ordered KAl0.5In0.5Te2 in #121
functional: r²SCAN+D3(BJ)-ATM
directional harmonic mean hole mass ⟨1/mh*⟩⁻¹: 0.640 m_0